Calculated properties

1. Na2Mg5Al4P8 in P1, No. 1: the study of doping limits (r2SCAN, against HSE06's band edges) p-type doping limit above the valence-band top 1.84 eV, n-type doping limit below the conduction-band bottom 1.26 eV, lower doping limit 1.26 eV
2. (331)-oriented Y2Ir surface in Fm-3m, No. 225: r²SCAN work function 2.87 eV
3. Ta4S in P4/nmm, No. 129: r2SCAN+rVV10 volume 17.4 Å³/atom
4. MgCd2Te3 in Imm2, No. 44: HSE06 calculated least direct gap 2.07 eV, calculated band gap with spin-orbit coupling 1.77 eV, density 5.02 g/cm³, energy above competing phases 3 meV/atom
5. (100)-oriented CaGa4 surface in I4/mmm, No. 139: r²SCAN work function 3.96 eV
6. Cu3NiTe8 in P-3m1, No. 164: r2SCAN+rVV10 formation energy -0.06 eV/atom
7. Bi4Ge5OsO18 in P1: r2SCANh volume 14.8 Å³/atom
8. FeCo2B in Pnma: r²SCAN largest atomic moment 2.80 μB, magnetisation 1.71 T, size of the spin polarisation at Fermi level 54 %, lead of parallel spins over the best other order 166 meV per magnetic atom
9. Mg8Sn3Se14 in P2/c, No. 13, point defect Ag_i: r2SCAN+rVV10 (remark: in a cell of 50 atoms, may include the filling of a band) binding energy of one added Ag atom 0.07 eV
10. (130)-oriented GaZr6N4 surface in Cmcm, No. 63: r²SCAN surface energy 1.59 J/m2
11. copper(I) selenide in Pnnm, No. 58: r2SCAN+rVV10 net magnetic moment 0.00 μB/atom
12. Ta5Se2 in P4/mnc, No. 128: r2SCAN+rVV10 net magnetic moment 0.00 μB/atom
13. ordered TlIn0.75Al0.25S2 in P4/nbm, No. 125: r2SCAN+rVV10 shear modulus 16 GPa, Young's modulus 42 GPa
14. Sc3AsTe in Pnma, No. 62: GGA-PBEsol shear modulus 51 GPa, Young's modulus 127 GPa
15. olivine-type CaMnGeO4: r²SCAN shear modulus 44 GPa, Young's modulus 116 GPa
16. La3NiInS7 in P6_3, No. 173: r²SCAN bulk modulus 56 GPa